Computed values

At the DFT (PBEsol) level, the (010) surface of orthorhombic ZnGeN2 [Pna21] (9.6 Å film) shows a surface energy of 1.80 J/m2.
According to DFT (PBEsol), a neutral Hf monovacancy (next to 6 C) in Hf2CN [R-3m] (32-atom supercell) has a mean outward shift of the defect site's first shell of neighbours of 0.074 Å and a largest shift of a host atom of 0.087 Å.
According to DFT (PBEsol), a (100) slab of ThSiO4 [I41/amd] (10.7 Å thick) has an ionization potential of 6.92 eV.
According to DFT (PBE), a Zn atom occupying a Pd lattice site (9-fold site) in YPdAl [P31m] (1 out of 9) has a density of states within about 0.4 eV of the Fermi level of 0.661 states/eV per atom.
At the PET-OMat-S (machine-learned potential) level, a neutral C monovacancy in Zr3CN2 [P-3m1] (relative to the pure elements, supercell of 24 atoms) shows a formation energy of 1.65 eV.
According to DFT (PBEsol), a neutral Sb antisite on the Te site in LiSbTe2 [P-3m1] (36-atom supercell) has a mean outward shift of the defect site's first shell of neighbours of -0.040 Å and a largest shift of a host atom of 0.129 Å.
According to DFT (PBEsol), a (110) slab of TiVC2 [P4/mmm] (16.8 Å thick) has a work function of 4.17 eV.
According to vdW-DF-cx, a (0001) slab of Mn3Ir [P63/mmc] (4.0 Å thick) (remark: doubtful: it includes the strain energy of another functional's geometry) has a surface energy of 3.11 J/m2.
At the DFT (PBEsol) level, the (110) surface of B2 MgAu [Pm-3m] (6.9 Å film) shows a work function of 4.09 eV.
According to LAK, Hf3Ge2 [P4/mbm] has a density of states within about 0.4 eV of the Fermi level of 0.538 states/eV per atom.
According to DFT (PBEsol), a neutral La monovacancy in rhombohedral LaOF (relative to the pure elements, supercell of 24 atoms) has a formation energy of 14.18 eV.
According to r2SCAN meta-GGA, a N atom occupying an O lattice site (3-fold site) in wolframite-type ZnWO4 (6.25% N doping) has a net spin moment of the cell of 1 μB and a largest spin moment on one atom of 0.628 μB.